First-principles data

Formula & Method & Remark & Result \\
\hline
a-As0.45Te0.3Sb0.2Ge0.05 & r2SCAN with HSE06's shift & a learned potential made the glass; this method failed a lab check: Tauc gap, between like materials & theoretical Eg (Tauc) 0.619 eV \\
amorphous tantalum silicon lanthanum oxynitride (Ta0.44Si0.36La0.2O1.06N0.707) & HSE06 hybrid DFT & a learned potential made the glass & theoretical band gap Eg including band-tail states 3.47 eV \\
amorphous Ti50La29Hf21 oxide & r2SCAN+rVV10 & a learned potential made the glass & mass density 5.963 g/cc; modulus of elasticity 111 GPa; cation coordination number (mean) 6.39; average bond distance 2.179 Å; formation energy E_f -3.58 eV/atom \\
amorphous silicon aluminum oxynitride (Si0.71Al0.29O0.412N0.962) & r2SCAN+rVV10 & a learned potential made the glass & mass density 2.970 g/cc; modulus of elasticity 207 GPa; cation coordination number (mean) 4.10; average bond distance 1.762 Å; formation energy E_f -1.66 eV/atom \\
amorphous Ge15Te44S36Se5 & r2SCAN with HSE06's shift & a learned potential made the glass; this method failed a lab check: Tauc gap, between like materials & theoretical Eg (Tauc) 0.945 eV \\
amorphous silicon yttrium aluminum oxynitride (Si0.35Y0.34Al0.31O1.218N0.305) & r2SCAN+rVV10 & a learned potential made the glass & mass density 3.811 g/cc; modulus of elasticity 124 GPa; cation coordination number (mean) 4.90; average bond distance 2.004 Å; formation energy E_f -2.96 eV/atom \\
amorphous Zr60Nb31Hf9 oxide & r2SCAN with HSE06's shift & a learned potential made the glass & theoretical Eg (Tauc) 4.25 eV; RI at 633 nm 2.214 \\
amorphous Ta50Bi36Ti14 oxide & r2SCAN with HSE06's shift & a learned potential made the glass & theoretical Eg (Tauc) 4.09 eV; RI at 633 nm 2.216 \\
a-Se0.4Sb0.245As0.24Ge0.115 & r2SCAN+D3 & a learned potential made the glass & energy of formation -0.0581 eV/atom \\
amorphous Si83Ge17 oxide & r2SCAN+rVV10 & a learned potential made the glass & mass density 2.572 g/cc; modulus of elasticity 66.2 GPa; cation coordination number (mean) 4.01; average bond distance 1.643 Å; formation energy E_f -2.75 eV/atom \\
a-Si0.64B0.2Al0.16Ox & r2SCAN+rVV10 & a learned potential made the glass & mass density 2.289 g/cc; modulus of elasticity 65.1 GPa; cation coordination number (mean) 3.83; average bond distance 1.602 Å; formation energy E_f -2.90 eV/atom \\
a-Se0.47Sb0.35Te0.1Ge0.08 & r2SCAN+rVV10 & a learned potential made the glass & mass density 5.221 g/cc; modulus of elasticity 19.8 GPa; average CN 2.61; average bond distance 2.650 Å; formation energy E_f -0.136 eV/atom \\
amorphous W45B27Mo15N13 & r2SCAN meta-GGA & a learned potential made the glass & mass density 13.82 g/cc; average CN 10.5; average bond distance 2.571 Å; formation energy E_f 0.00273 eV/atom \\
a-Se0.49Sb0.35Ge0.16 & r2SCAN+rVV10 & a learned potential made the glass & mass density 5.185 g/cc; modulus of elasticity 24.3 GPa; average CN 2.73; average bond distance 2.606 Å; formation energy E_f -0.120 eV/atom \\
amorphous Ge25Si20Ga11Se44 & r2SCAN with HSE06's shift & a learned potential made the glass & RI at 1550 nm 3.116 \\
a-Si0.41B0.34Na0.25Ox & r2SCAN with HSE06's shift & a learned potential made the glass & theoretical Eg (Tauc) 6.52 eV; RI at 633 nm 1.486 \\
amorphous Ge20Te45Se35 & r2SCAN with HSE06's shift & a learned potential made the glass; this method failed a lab check: Tauc gap, between like materials & theoretical Eg (Tauc) 0.963 eV \\
Fe0.55Co0.3B0.1C0.05 metallic glass & r2SCAN meta-GGA & a learned potential made the glass & mass density 7.760 g/cc; average CN 12.2; average bond distance 2.479 Å; formation energy E_f 0.0855 eV/atom \\
a-S0.72Ge0.18Si0.1 & a learned potential & - & mass density 2.018 g/cc; total atom concentration 31.20 atoms/nm³; mean coordination number (MCN) 2.575 \\
a-B0.62N0.38 (density 2.147 g/cm³) & r2SCAN+rVV10 & a learned potential made the glass & modulus of elasticity 196 GPa; average CN 3.48; average bond distance 1.554 Å; formation energy E_f -0.621 eV/atom; pressure 1.1 GPa \\
a-Ta0.74Si0.26Ox & r2SCAN meta-GGA & a learned potential made the glass & εs 11.8 \\
amorphous B65Zn27Al8 oxide & r2SCAN meta-GGA & a learned potential made the glass & εs 6.58 \\
amorphous Si66Al34 oxynitride with 43% N & r2SCAN+rVV10 & a learned potential made the glass & mass density 2.835 g/cc; modulus of elasticity 149 GPa; cation coordination number (mean) 4.08; average bond distance 1.738 Å; formation energy E_f -2.13 eV/atom \\
amorphous Si91Mg9 oxynitride with 70% N & r2SCAN with HSE06's shift & a learned potential made the glass & theoretical Eg (Tauc) 4.68 eV; RI at 633 nm 1.906 \\
a-Se0.74As0.2Sb0.06 & r2SCAN with HSE06's shift & a learned potential made the glass; this method failed a lab check: Tauc gap, between like materials & theoretical Eg (Tauc) 1.45 eV \\
amorphous silicon-carbon-nitrogen (20 at.% Si, 65 at.% C and 15 at.% N, density 3.011 g/cm³) & r2SCAN+rVV10 & a learned potential made the glass & modulus of elasticity 355 GPa; average CN 3.54; average bond distance 1.641 Å; formation energy E_f 0.244 eV/atom; pressure 6.8 GPa \\
amorphous Ti76Bi12Nb12 oxide & r2SCAN with HSE06's shift & a learned potential made the glass & theoretical Eg (Tauc) 3.84 eV; RI at 633 nm 2.424 \\
a-Al0.46Si0.29Ca0.25Ox & r2SCAN meta-GGA & a learned potential made the glass & εs 8.24 \\
amorphous Sb35As5Se35Te25 & r2SCAN with HSE06's shift & a learned potential made the glass & RI at 1550 nm 3.920 \\
a-Se0.533S0.287Si0.18 & a learned potential & - & mass density 2.932 g/cc; total atom concentration 31.34 atoms/nm³; mean coordination number (MCN) 2.363 \\
amorphous Al70Si25B5 oxide & r2SCAN meta-GGA & a learned potential made the glass & εs 7.05 \\
amorphous silicon boron magnesium oxynitride (Si0.48B0.27Mg0.25O1.175N0.294) & r2SCAN+rVV10 & a learned potential made the glass & average bond distance 1.717 Å; formation energy E_f -2.45 eV/atom \\